Calculated properties

Task: estimate the r2SCAN result for a (10-11) film of Ti3In2 (about 8 Å thick ({411} on the underlying cubic axes), with Cd for the outermost In).
Answer: magnetization M 0.73 μ_B/atom

Task: estimate the HSE06 result for Ga4 Pd3 Y1 (P4/mmm).
Answer: DOS near EF (about ±0.4 eV) 0.396 states/eV per atom